{"compound": "LiScMo3O8", "space_group": "P3m1", "method": "r2SCAN+U", "mass density [g/cm³]": 5.52, "signed distance to the hull of all other phases (positive above) [meV/atom]": 83, "measured": "density 5.51 g/cm³ (powder)"}